First-principles data

At the PBEsol level, tellurium on the selenium site (Te(Se)) (next to 3 Cd and 1 Mg) in tetragonal ordered Mg₀.₁₂₅Cd₀.₇₅Zn₀.₁₂₅Se (P-42m, tetragonal) (1 of 16 replaced) shows a substitution energy E_sub of 0.58 eV.
According to PBEsol, a neutral gallium interstitial (Gaᵢ) in rhombohedral Ag3 Al6 Ga2 (R-3m, rhombohedral) (44 atoms per supercell) has a D(E) averaged from about 0.4 eV below to about 0.4 eV above EF of 0.347 states/eV per atom.
At the r²SCAN+SOC level, copper on the silver site (Cu(Ag)) in cubic Ag1 In1 Ir1 Mg1 (F-43m, cubic) (1 of 8 replaced) shows a D(E) averaged from about 0.4 eV below to about 0.4 eV above EF of 0.392 states/eV per atom.
According to rVV10, a sheet of Mo2ReSe6 (Cm) (1 layer) has a D(E) averaged from about 0.2 eV below to about 0.2 eV above EF of 0.534 states/eV per atom.
According to PBEsol, trigonal ordered AlP₀.₂₅As₀.₇₅ (P3m1, trigonal) has a K0 of 76 GPa.
According to TM, a neutral silicon vacancy (V(Si)) (site 2 of 3) in hexagonal ordered Si₀.₅Ge₀.₅ (P6₃mc, hexagonal) (36 atoms per supercell) (remark: doubtful) has a cell spin magnetic moment of 0.227 μ_B and a maximum atom-resolved spin moment of 0.042 μ_B.
At the PBEsol level, rhombohedral Co1 Cu1 Ni2 (R-3m, rhombohedral) shows a net magnetization of 0.68 Bohr magnetons per atom.
According to PBEsol, orthorhombic Ca3 Ir2 Zn3 (Cmcm, orthorhombic) (remark: without LO-TO splitting) has a top zone-centre optical mode of 234 cm⁻¹.
At the r²SCAN level, nickel on the cobalt site (Ni(Co)) in monoclinic C2 Ca2 Co1 N2 (C2/c, monoclinic) (1 of 4 replaced) shows a cell length a of 10.96 angstrom, a cell length b of 7.294 angstrom, a c of 4.913 angstrom, a mean distance between the dopant and its 4 nearest neighbours of 1.958 angstrom and a change in average atomic volume of 0.285 %.
According to HSE06, the (010) surface plane of rhombohedral La5 N1 S4 (R-3m, rhombohedral) (d_slab = 7.9 Å) has an electron work function of 2.04 eV.
At the HSE06 level, the (10-10) surface of Ta5Mo (P-3m1) (8.0 Å film) shows a D(E) averaged from about 0.2 eV below to about 0.2 eV above EF of 0.953 states/eV per atom.
According to AM05, orthorhombic Mo1 Si1 Ta1 (Pnma, orthorhombic) has a D(E) averaged from about 0.4 eV below to about 0.4 eV above EF of 0.660 states/eV per atom.